[r2SCAN meta-GGA] Ca2Pt4Al3Si in P-4m2, neutral Ca vacancy, 30-atom cell: mean radial shift ⟨Δr⟩ of the defect's first neighbours (negative if inward) = -0.017 angstrom, maximum displacement of a host atom from its unrelaxed position = 0.093 angstrom
[r2SCAN meta-GGA] AgCrTiS₄ in P2/m, no. 10, neutral Ti monovacancy (VTi), 28-atom cell: mean radial shift ⟨Δr⟩ of the defect's first neighbours (negative if inward) = -0.039 angstrom, maximum displacement of a host atom from its unrelaxed position = 0.681 angstrom
[r2SCAN meta-GGA] Cd2SSe in R3m, neutral Se-on-S antisite (site 4 of 4), 48-atom cell: mean radial shift ⟨Δr⟩ of the defect's first neighbours (negative if inward) = 0.085 angstrom, maximum displacement of a host atom from its unrelaxed position = 0.087 angstrom
[DFT (PBEsol)] LiIr2AgO6 in R3, neutral Ir vacancy (site 1 of 2), 40-atom cell: mean radial shift ⟨Δr⟩ of the defect's first neighbours (negative if inward) = 0.062 angstrom
[r2SCAN meta-GGA] Ti₆ZnSn in Pm3̄, no. 200, neutral Zn monovacancy (VZn), 32-atom cell: mean radial shift ⟨Δr⟩ of the defect's first neighbours (negative if inward) = 0.015 angstrom, maximum displacement of a host atom from its unrelaxed position = 0.019 angstrom
[DFT (PBEsol)] NaGdS₂ in R3̄m, no. 166, neutral Na monovacancy (VNa), 28-atom cell: mean radial shift ⟨Δr⟩ of the defect's first neighbours (negative if inward) = 0.053 angstrom, maximum displacement of a host atom from its unrelaxed position = 0.054 angstrom
[r2SCAN meta-GGA] HgZn₂SSe₂ in I4̄m2, no. 119, neutral Hg antisite on the Se site (HgSe), 30-atom cell: mean radial shift ⟨Δr⟩ of the defect's first neighbours (negative if inward) = 0.054 angstrom, maximum displacement of a host atom from its unrelaxed position = 0.655 angstrom
[r2SCAN meta-GGA] Sn₃GeSi₂N₈ in R3m, no. 160, neutral N monovacancy (VN) (next to 1 Ge), 28-atom cell (remark: doubtful: the result may have an error that comes from the set-up or the analysis): mean radial shift ⟨Δr⟩ of the defect's first neighbours (negative if inward) = -0.103 angstrom
[r2SCAN meta-GGA] Ir₂RhPt in P4/mmm, no. 123, neutral Rh antisite on the Ir site (RhIr), 32-atom cell: mean radial shift ⟨Δr⟩ of the defect's first neighbours (negative if inward) = 0.004 angstrom, maximum displacement of a host atom from its unrelaxed position = 0.009 angstrom
[r2SCAN meta-GGA] GaAl₃As₄ in I4̄2m, no. 121, neutral Ga antisite on the Al site (GaAl) (site 2 of 2), 32-atom cell: mean radial shift ⟨Δr⟩ of the defect's first neighbours (negative if inward) = 0.004 angstrom, maximum displacement of a host atom from its unrelaxed position = 0.004 angstrom
[r2SCAN meta-GGA] La₈As₃P₃N in R3̄m, no. 166, neutral As monovacancy (VAs), 30-atom cell: mean radial shift ⟨Δr⟩ of the defect's first neighbours (negative if inward) = 0.064 angstrom, maximum displacement of a host atom from its unrelaxed position = 0.448 angstrom
[r2SCAN meta-GGA] La₂Pd₄InAl₃ in C222, no. 21, neutral In antisite on the La site (InLa), 30-atom cell: mean radial shift ⟨Δr⟩ of the defect's first neighbours (negative if inward) = -0.032 angstrom, maximum displacement of a host atom from its unrelaxed position = 0.158 angstrom
[r2SCAN meta-GGA] TaWC in P3̄m1, no. 164, neutral C monovacancy (VC) (next to 6 W), 48-atom cell: mean radial shift ⟨Δr⟩ of the defect's first neighbours (negative if inward) = -0.103 angstrom, maximum displacement of a host atom from its unrelaxed position = 0.107 angstrom
[r2SCAN meta-GGA] CsLaTe2 in R-3m, neutral La vacancy, 28-atom cell: mean radial shift ⟨Δr⟩ of the defect's first neighbours (negative if inward) = 0.010 angstrom, maximum displacement of a host atom from its unrelaxed position = 0.089 angstrom
[HSE06 hybrid DFT] MgSc₆HfO₁₂ in C2, no. 5, neutral O monovacancy (VO) (site 1 of 6), 40-atom cell: mean radial shift ⟨Δr⟩ of the defect's first neighbours (negative if inward) = 0.002 angstrom, maximum displacement of a host atom from its unrelaxed position = 0.182 angstrom
[r2SCAN meta-GGA] Ca₄In₃ in R3̄, no. 148, neutral Ca monovacancy (VCa) (next to 2 Ca and 6 In), 28-atom cell: mean radial shift ⟨Δr⟩ of the defect's first neighbours (negative if inward) = -0.385 angstrom, maximum displacement of a host atom from its unrelaxed position = 0.465 angstrom
[r2SCAN meta-GGA] Zr₃TiIn₃Se₈ in R3̄m, no. 166, neutral In monovacancy (VIn), 30-atom cell: mean radial shift ⟨Δr⟩ of the defect's first neighbours (negative if inward) = -0.017 angstrom, maximum displacement of a host atom from its unrelaxed position = 0.071 angstrom
[DFT (PBEsol)] Fe₃Co₂Pt₃Ni₄ in Pm, no. 6, neutral Pt monovacancy (VPt) (next to 3 Co, 4 Fe, 1 Ni and 4 Pt), 24-atom cell: mean radial shift ⟨Δr⟩ of the defect's first neighbours (negative if inward) = -0.066 angstrom, maximum displacement of a host atom from its unrelaxed position = 0.110 angstrom
[r2SCAN meta-GGA] In₄AsSb₃ in Pmm2, no. 25, neutral As monovacancy (VAs), 32-atom cell: mean radial shift ⟨Δr⟩ of the defect's first neighbours (negative if inward) = -0.342 angstrom, maximum displacement of a host atom from its unrelaxed position = 0.628 angstrom
[r2SCAN meta-GGA] Sr₈BiSb₅ in I4̄, no. 82, neutral Bi antisite on the Sb site (BiSb) (site 1 of 2), 28-atom cell: mean radial shift ⟨Δr⟩ of the defect's first neighbours (negative if inward) = 0.037 angstrom, maximum displacement of a host atom from its unrelaxed position = 0.044 angstrom
[r2SCAN meta-GGA] MgLa₂Ni₄Sb₃ in P4̄m2, no. 115, neutral Sb monovacancy (VSb) (4-fold site), 30-atom cell: mean radial shift ⟨Δr⟩ of the defect's first neighbours (negative if inward) = -1.047 angstrom, maximum displacement of a host atom from its unrelaxed position = 1.058 angstrom
[r2SCAN meta-GGA] Ti₃MoSi₄ in Cmc2₁, no. 36, neutral Mo monovacancy (VMo), 32-atom cell: mean radial shift ⟨Δr⟩ of the defect's first neighbours (negative if inward) = -0.089 angstrom, maximum displacement of a host atom from its unrelaxed position = 0.129 angstrom
[r2SCAN meta-GGA] BaFeO₆I in P312, no. 149, neutral O monovacancy (VO), 27-atom cell (remark: not the ground state): mean radial shift ⟨Δr⟩ of the defect's first neighbours (negative if inward) = 0.109 angstrom, maximum displacement of a host atom from its unrelaxed position = 0.347 angstrom
[r2SCAN meta-GGA] ZrTiO4 in I41md, neutral Zr vacancy, 36-atom cell: mean radial shift ⟨Δr⟩ of the defect's first neighbours (negative if inward) = 0.133 angstrom, maximum displacement of a host atom from its unrelaxed position = 0.196 angstrom